First-principles data

Compound; Symmetry; Case; Method; Result
Bi2Ni3Sn2; #8; -; PET-OMat-S (machine-learned potential); lowest optical phonon at the zone centre (negative if imaginary) 69.72 cm⁻¹
Ni3PtSiSn; #156; -; SevenNet-l3i5 (machine-learned potential); lowest optical phonon at the zone centre (negative if imaginary) 17.25 cm⁻¹
CaO6SrZr2; #44; at 15 GPa; DFT (LDA); "lowest optical phonon at the zone centre (negative if imaginary) -88.64 cm⁻¹; mean electronic relative permittivity 4.693; long-wavelength refractive index (mean over directions) 2.166"
Au2Br2ClNa; #156; at 2 GPa; DFT-PBE; lowest optical phonon at the zone centre (negative if imaginary) -77.74 cm⁻¹